DFT results

decomposition of surface-bound CH3NC(CH3)NC to surface-bound CH2NC(CH3)NC and hydrogen adatom on Rh(111) by harmonic transition-state theory on optB88-vdW//rev-vdW-DF2 (remark: the same calculation in rev-vdW-DF2 missed its lab check on barriers) → log10(k_f/s⁻¹) at 200 °C 6.7, log10(k_f/s⁻¹) at 300 °C 7.7, log10(k_f/s⁻¹) at 400 °C 8.4, log10 of the reverse rate constant in s⁻¹ at 300 °C, per site at unit coverages 6.5